Within SG4, neutral O at an interstitial site in triclinic HfNiZn11 in P-1, triclinic (periodic cell with 26 atoms) is found to have a density of states within about 0.4 eV of the Fermi level of 0.304 states/eV per atom.
Within MS-B86bl, monoclinic MgSnSi2O6 in C2/c, monoclinic (remark: doubtful: it includes the strain energy of another functional's geometry) is found to have a formation energy of -2.33 eV/atom.
Within BLYP, a Ni-for-Pt substitution (4-fold site) in orthorhombic Y2Pt3ZnGa4 in C222, orthorhombic (1 of 9 replaced) (remark: doubtful: it includes the strain energy of another functional's geometry) is found to have a substitution energy of 1.02 eV.
La substituting for Nb in Nb4O5 in P42/nmc (1 in 16) was studied in PET-OMat-S (machine-learned potential), where its substitution energy equals -0.46 eV.
Within HSE06 hybrid DFT, a neutral Mg-on-Zn antisite (site 1 of 2) in Mg3Zn4O7 in C2/m (42-atom cell, from the pure elements) (remark: doubtful: it includes the strain energy of another functional's geometry) is found to have a formation energy of -2.80 eV.
a tetragonal lanthanum diantimonide(100) slab in P4/nmm, tetragonal (13.6 Å thin film) was studied in DFT (PBEsol), where its work function equals 2.97 eV.
P substituting for O (site 1 of 4) in La3ScO6 in Cmc21 (1 in 24) was studied in RS-DDH, where its computed widest gap near the Fermi level equals 2.621 eV, its computed gap between filled and empty levels equals 1.913 eV, its net spin moment of the cell equals 1 μB and its largest spin moment on one atom equals 0.453 μB.
tetragonal Ba3Lu2O6 in I4/mmm, tetragonal was studied in r2SCAN+rVV10, where its formation energy equals -3.34 eV/atom.
Within CHGNet 0.3.0 (machine-learned potential), a trigonal Cs2LiCrBr6(10-10) slab in P-3m1, trigonal (6.4 Å thin film) is found to have a surface energy of 0.05 J/m2.
Within HISS, a hexagonal ScCu3Ga2(10-10) slab in P63/mmc, hexagonal (10.7 Å thin film) is found to have a computed band gap of 0.00 eV.
A Cu-for-Nb substitution in hexagonal Nb3Te4 in P63/m, hexagonal (1 of 12 replaced) was studied in MACE-MPA-0 (machine-learned potential), where its substitution energy equals 1.45 eV.
A Ge-for-N substitution (site 2 of 2) in α-magnesium nitride (1 of 16 replaced) was studied in mBEEF, where its substitution energy equals 5.67 eV.
cubic WCr2 in Fd-3m, cubic was studied in HSE06 hybrid DFT, where its density of states within about 0.4 eV of the Fermi level equals 0.803 states/eV per atom.
Within r2SCAN meta-GGA, a Zr-for-Sc substitution in rhombohedral Lu2ScAlO6 in R3, rhombohedral (1 of 4 replaced) is found to have a net spin moment of the cell of 1 μB and a largest spin moment on one atom of 0.169 μB.
Within r2SCAN meta-GGA, a neutral Sc vacancy (14-fold site) in Sc9Al3N2 in P-3m1 (28-atom cell) is found to have a mean outward shift of the defect site's first shell of neighbours of 0.125 Å and a largest shift of a host atom of 0.187 Å.
cubic MgTaRu2 in Fm-3m, cubic was studied in r2SCAN meta-GGA, where its volume equals 15.1 Å³/atom.
Within BLYP, rhombohedral NaRuBi2O6 in R3, rhombohedral is found to have a density of states within about 0.4 eV of the Fermi level of 0.497 states/eV per atom.
Within HSE06 hybrid DFT, a monoclinic ScPdIn2(110) slab in C2/m, monoclinic (11.2 Å thin film) (remark: doubtful: it includes the strain energy of another functional's geometry) is found to have a surface energy of 1.08 J/m2.
A neutral N interstitial in monoclinic ScInN2 in C2/c, monoclinic (32-atom cell, chemical potentials of the pure elements) was studied in SevenNet-0 (machine-learned potential), where its formation energy equals 2.21 eV.
Neutral H at an interstitial site in hexagonal FePt3 in P63/mmc, hexagonal (periodic cell with 24 atoms) was studied in r2SCAN meta-GGA, where its largest shift of a host atom equals 0.097 Å.
a tetragonal Y3PSb2(100) slab in I4/mmm, tetragonal (10.5 Å thin film) was studied in DFT-LDA (remark: doubtful), where its density of states within about 0.2 eV of the Fermi level equals 0.338 states/eV per atom.
Within HSE06 hybrid DFT, a tetragonal CdZn2SeTe2(100) slab in I-4m2, tetragonal (6.4 Å thin film) is found to have a mean distance to the nearest neighbour of 2.574 Å, a distance between the film's outermost nuclei of 4.860 Å and a shortest distance between two atoms of 2.428 Å.
A Sb-for-Ge substitution in orthorhombic Pd7InGe2 in Fmmm, orthorhombic (1 of 6 replaced) was studied in vdW-DF, where its density of states within about 0.4 eV of the Fermi level equals 0.338 states/eV per atom.
Within r2SCAN meta-GGA, a rhombohedral Mg4PdZn2(0001) slab in R-3m, rhombohedral (14.4 Å thin film) is found to have a work function of 3.37 eV.
Within PET-OMAD-S (machine-learned potential), a Ge-for-Si substitution in monoclinic Y4SiAsS2 in P2/m, monoclinic (1 of 4 replaced) is found to have a substitution energy of -0.36 eV.
Within rev-vdW-DF2, tetragonal Li2CuSn2 in I41/amd, tetragonal is found to have a density of states within about 0.2 eV of the Fermi level of 0.269 states/eV per atom.
a monoclinic Mg2CdSe3(010) slab in Cc, monoclinic (6.3 Å thin film) was studied in HSE06 hybrid DFT, where its mean distance to the nearest neighbour equals 2.531 Å, its distance between the film's outermost nuclei equals 4.448 Å and its shortest distance between two atoms equals 2.499 Å.
Within DFT (PBEsol), a Sc-for-Ca substitution in tetragonal SrCaRh2Ge2 in P4mm, tetragonal (1 of 4 replaced) is found to have a density of states within about 0.4 eV of the Fermi level of 0.567 states/eV per atom.
Within DFT (PBEsol), orthorhombic Mg2Zn2S3Se in Amm2, orthorhombic is found to have a highest zone-centre vibration of the computed cell of 345.4 cm⁻¹.
Within r2SCAN meta-GGA, rhombohedral La8Ir3RhAu3 in R-3m, rhombohedral is found to have a density of states within about 0.4 eV of the Fermi level of 0.586 states/eV per atom.
Within WC, a tetragonal LaCuAlSi2(100) slab in I-4m2, tetragonal (4.1 Å thin film) (remark: doubtful: it includes the strain energy of another functional's geometry) is found to have a surface energy of 1.40 J/m2.
orthorhombic TiMo2NbSe8 in Pmm2, orthorhombic was studied in MS-B86bl, where its density of states within about 0.4 eV of the Fermi level equals 0.557 states/eV per atom.